Crystal	Space group	Case	Method	Remark	Result
TiAl₃	#139	diffusion of interstitial B, highest TS for 3D diffusion, B coordination: 5 Al + 1 Ti, off-lattice host Al	DFT (r2SCAN)	-	vibrational quantum of B for the lower of two modes orthogonal to the reaction coordinate (rigid host) 43 meV; energy ħω of the higher of the two B modes transverse to the diffusion path (frozen lattice) 91 meV
amorphous InGaZnO_x (In/Ga/Zn molar ratio 3/2/1)	-	O atom (bonded to 2 In, 1 Ga and 1 Zn; 3.24 Å from the defect) at an O vacancy holding one H (charge -1; as H on metal; the missing O was bonded to 3 In and 1 Ga; nearest metals Ga at 2.0 Å, In at 2.3 Å, In at 2.3 Å, In at 2.8 Å and Zn at 3.5 Å)	HSE06 on r2SCAN geometries	such values missed their lab check; a learned potential made the glass; it may ionize in a larger cell; metals trap two of the electrons, and in HSE06 such forms are almost never as stable as charge +1; includes a lasting rearrangement of the glass	oxygen-17 quadrupolar coupling C_Q -4.10 MHz
amorphous Ga2O3	-	Ga atom (bonded to 5 O; 3.68 Å from the defect) at an O vacancy holding two H (charge +2; as one H on metal and a hydroxyl; the missing O was bonded to 3 Ga; nearest metals Ga at 1.8 Å, Ga at 1.8 Å, Ga at 2.6 Å, Ga at 3.1 Å and Ga at 3.5 Å)	DFT (r2SCAN)	not checked against measurements; a learned potential made the glass; without the cell's charged background, about 0.2 eV higher per unit of positive charge; with the core hole its sign may differ	initial-state Ga 1s core-level binding energy shift relative to the Ga average in the defect-free film -0.23 eV; initial-state Ga 1s core-level shift (CLS) from the same atom's binding energy in the pristine structure 0.01 eV
beta-Si3N4	P63/m	interstitial N, net spin 1 μB at charge 0 and 0 μB at charge -1, in a metastable form at charge 0	HISS + one-dimensional multiphonon theory with HSE06 coupling	from an extrapolated curve; near or past the s-wave limit, so it only shows fast capture; such values missed their lab check badly, and real capture can be far faster	σ_p (direct multiphonon, 300 K, q = -1) 8.3e-15 cm²